Computed values

formula  space group  case  functional  remark  result
Sr₂MgWO₆  No. 87  -  r2SCAN  -  theoretical density 6.44 g/cm³; ΔE vs. competing phases -55 meV/atom; energy of cohesion 6.05 eV per atom
Li2Ge4Sb3  R-3m  -  PBEsol  -  theoretical density 5.95 g/cm³; DOS(EF) 0.40 per eV per atom
NaScAs₂O₇  No. 5  -  r2SCAN  -  calculated Eg (direct) 4.67 eV
Zr2TcOs  P4/mmm  -  r2SCAN  -  average volume per atom 18 Å³/atom
Zr5ZnSb3  P63/mcm  -  r2SCAN, from the optical spectrum  -  intraband plasma frequency 2.57 eV
CsSbF₄  No. 4  -  r2SCAN  -  formation energy from the elements -2.7 eV per atom
CaY₂C₆  No. 12  wavelength: 532, thickness: 10  PBEsol, from the optical spectrum  -  intraband plasma frequency 4.85 eV
Rb₂AgAuH₆  No. 139  -  r2SCAN  -  formation energy from the elements -0.2 eV per atom
cubic perovskite CsCaF3  Pm-3m  gap: G0W0, wavelength: 157, thickness: 500  r2SCAN  -  calculated Kane energy at the minimum direct band gap 7.81 eV
TlTmO₂  No. 166  -  r2SCAN  4f moments left out  net magnetization 0.0 μB per atom
AcBO₃  No. 160  -  r2SCAN  -  average volume per atom 13 Å³/atom
TlYTe₂  No. 166  -  r2SCAN  -  clamped-ion dielectric permittivity ε(∞) 8.87
ScAlCO  No. 156  -  r2SCAN  -  formation energy from the elements -1.9 eV per atom
TiTa₇  No. 139  -  r2SCAN  -  net magnetization 0.0 μB per atom
KLi₂BAs₂  No. 139  -  r2SCAN, of the electrons alone, at long wavelengths  -  optical birefringence 0.955; refraction index 2.379
Hg₂SeBr₂  No. 119  -  HSE06  -  calculated Eg (direct) 1.32 eV